Computed values

PtCo4Ru2GeSi4 in I4mm by PBEsol+DMFT → largest screened d-shell local moment in the paramagnetic phase 0.357 μB, max. d-shell μ_inst 1.431 μB, m*/m_band 1.446
Pt2Co3 in P-3m1, (0001) plane strained biaxially by -1.5% by PBEsol+DMFT → largest screened d-shell local moment in the paramagnetic phase 1.217 μB, max. d-shell μ_inst 1.762 μB, m*/m_band 2.472
CrTe in I-4m2 by PBEsol+DMFT (remark: not the ground state) → largest screened d-shell local moment in the paramagnetic phase 4.094 μB, max. d-shell μ_inst 4.206 μB
In3NiCo2 in I4/mmm, I4/mmm ordered phase, 56% dissimilar pairs by PBEsol+DMFT → largest screened d-shell local moment in the paramagnetic phase 0.465 μB, max. d-shell μ_inst 1.417 μB, m*/m_band 1.768
Pt3Mn in P6_3/mmc by PBEsol+DMFT → largest screened d-shell local moment in the paramagnetic phase 3.878 μB, max. d-shell μ_inst 3.997 μB
PtCo2 in Cmcm, -3.6% [100] uniaxial strain by PBEsol+DMFT → largest screened d-shell local moment in the paramagnetic phase 0.965 μB, max. d-shell μ_inst 1.686 μB, m*/m_band 2.310
CuCo3 in P6_3/mmc by PBEsol+DMFT → largest screened d-shell local moment in the paramagnetic phase 0.985 μB, max. d-shell μ_inst 1.645 μB, m*/m_band 2.891
NiAs-type NbS in P6_3/mmc, +3% [1-100] uniaxial strain by PBEsol+DMFT → largest screened d-shell local moment in the paramagnetic phase 0.139 μB, max. d-shell μ_inst 1.697 μB, m*/m_band 1.130
ZnCo3Y4 in Pmm2, (010) plane strained biaxially by -1% by PBEsol+DMFT → largest screened d-shell local moment in the paramagnetic phase 0.354 μB, max. d-shell μ_inst 1.456 μB, m*/m_band 1.369
Pt3SnMoSe10 in P3m1 by PBEsol+DMFT → largest screened d-shell local moment in the paramagnetic phase 0.772 μB, max. d-shell μ_inst 2.043 μB, m*/m_band 1.253
VCrFe4Pt18 in I4/mmm, -0.8% biaxial strain in the (001) plane by PBEsol+DMFT (remark: not the ground state) → largest screened d-shell local moment in the paramagnetic phase 3.469 μB, max. d-shell μ_inst 3.717 μB
Hf3NbN4 in Fmmm by PBEsol+DMFT → largest screened d-shell local moment in the paramagnetic phase 0.130 μB, max. d-shell μ_inst 1.607 μB, m*/m_band 1.069